Computed values

zinc blende AlN with Zn on 16.7% of the cation sites and Ti on 16.7% of the cation sites, stress-free, one quasi-random Al32Zn8Ti8N48 cell
functional: DFT (r2SCAN)
remark: the same calculation in HSE06 missed its lab check
calculated E<sub>gap</sub> (counting any defect levels): 1.96 eV

the reaction SiCl3CH2CHCH2* → CH2CHCH2* + SiCl3* on Si-terminated PtSi(011) (axes b < a < c)
functional: optB88-vdW//rev-vdW-DF2
remark: not checked against measurements
reaction energy with each species adsorbed separately: -0.35 eV

alpha-quartz O<sub>2</sub>Si, phosphorus at the silicon position, net spin 0 μB at charge +1 and 1 μB at charge 0
functional: DFT (r2SCAN)
remark: one charge is never the lowest (negative U); such energies were too low in their lab check
vertical photoionization energy for electron emission from charge state 0: 4.82 eV
photon energy of vertical emission on hole capture at charge 0, if radiative: 1.78 eV

Ir(111) with one fcc-bound O atom per four top-layer Ir atoms (2×2 periodicity), C atom (in CH; bonded to H, and to O and Ir of the surface) of reacted CH2 (split into CH (on Ir and O) and H (on Ir)), coverage 0.98 per nm²
functional: r²SCAN ΔSCF on r²SCAN+rVV10 geometries
remark: other products may be lower
Fermi-referenced C 1s XPS binding energy calibrated to a single measured peak: 285.20 eV

a-InGaZnO<sub>4</sub> model prepared by cooling at 3 K/ps, O atom (bonded to 1 In, 1 Ga and 1 Zn; 3.10 Å from the defect) at an O vacancy (charge 0; the missing O was bonded to 1 In, 1 Ga and 2 Zn; nearest metals Ga at 1.5 Å, Zn at 1.5 Å, In at 2.2 Å, Zn at 2.5 Å and Zn at 3.6 Å)
functional: DFT (r2SCAN)
remark: such values missed their lab check; a learned potential made the glass
¹⁷O QCC (C_Q): 4.46 MHz
asymmetry parameter of the nuclear quadrupole interaction: 0.67

water-induced Si–O bond scission in aqueous Si(OH)<sub>3</sub>-OSiF<sub>3</sub> (a molecular model of SiO<sub>2</sub>), 3 further explicit waters, in pure water, associative path
functional: ωB97M-V/C-PCM//B3LYP-D4
remark: this method missed its lab check; in ωB97M-V/SMD it lies below a neighboring minimum, so is no barrier from that side
Gibbs free energy change from the isolated reactants to the second transition state (hydrogen transfer) at 25 °C: 50.6 kJ mol⁻¹

HCl/hydroxylated m-HfO<sub>2</sub>(001), θ(HCl) = 1.9 nm⁻², bridging OH before adsorption 7.6 nm⁻², 1.05 nm² cell
functional: r²SCAN+rVV10
remark: from a provisional projection
ICOHP_avg,before of retained O–Hf back bonds for surface O that ends up bonded to 1 added H: -6.67 eV
mean ICOHP per intact O–Hf back bond in the modified surface, surface O carrying 1 added H: -4.41 eV

slab model of the orthorhombic Pca21 ZrO<sub>2</sub> (111) surface (free-standing, 5 cation layers), polar axis c, with 1 H2O taken up on each face per 46 Å² cell
functional: r²SCAN+rVV10
remark: not checked against measurements; it may have no barrier to the lower form; only metastable
cation layer 1–2 spacing (numbering from the +P face): 2.926 Å
cation layer 2–3 spacing (numbering from the +P face): 2.992 Å
cation layer 3–4 spacing (numbering from the +P face): 2.996 Å
cation layer 4–5 spacing (numbering from the +P face): 2.980 Å